{"compound": "one K atom on free-standing monolayer graphene with three missing atoms forming a trivacancy", "method": "RPBE on r²SCAN+rVV10 geometries", "remark": "the same calculation in r2SCAN+rVV10 missed its lab check", "adsorption energy at the most stable site, relative to the isolated atom (positive = bound) [eV]": 2.12, "transition-state energy relative to the isolated atom, for passage through the sheet [eV]": 2.68, "energy relative to an adatom on the pristine sheet at its deepest site [eV]": -1.23, "ETS for penetration vs. adatom on the pristine sheet [eV]": 3.57}
{"compound": "one Ru atom on free-standing monolayer 1T-HfS2 with two S vacancies, one in each face and as close as they can be", "method": "r²SCAN+rVV10", "remark": "this method missed its lab check", "adsorption energy at the most stable site, relative to the isolated atom (positive = bound) [eV]": 6.56, "transition-state energy relative to the isolated atom, for passage through the sheet [eV]": -4.90, "energy of the Ru atom at its global minimum site, bulk Ru as reference [eV]": 0.11, "transition-state energy of through-layer migration, bulk ruthenium as reference [eV]": 1.77, "energy relative to an adatom on the pristine sheet at its deepest site [eV]": -2.03, "ETS for penetration vs. adatom on the pristine sheet [eV]": -0.37}
{"compound": "Al", "space_group": "Fm-3m", "system": "H-H pair (interstitial H), 108-site supercell, 1.93 Å apart, sharing 3 host neighbours, one H beside 4 Al, one H beside 6 Al", "method": "PBEsol on rescaled r²SCAN geometries", "remark": "not checked against measurements; takes r2SCAN's k-mesh correction, which is too large for this functional", "binding energy (positive for attraction) [eV]": -0.049}
{"compound": "single Cr adatom on free-standing pristine graphene under 4% biaxial tensile strain", "method": "RPBE on r²SCAN+rVV10 geometries", "remark": "the same calculation in r2SCAN+rVV10 missed its lab check", "adsorption energy at the most stable site, relative to the isolated atom (positive = bound) [eV]": 0.14, "transition-state energy relative to the isolated atom, for passage through the sheet [eV]": 6.25}